Calculated properties

HSE06 gives MgGa2As2S4 (space group R-3m, No. 166) a calculated direct band gap of 0.60 eV.
HSE06 predicts that K3AgSe2 (space group R-3c) has a calculated direct band gap of 3.15 eV.